First-principles data

- single N-for-O substitution in an amorphous oxide with cation composition In:Ga:Zn = 2:3:1: HISS (remark: a learned potential made the glass; not checked against measurements, and a related check on crystals missed; a single hole may be bound too weakly) spread (standard deviation) of the effective U across sites 0.81 eV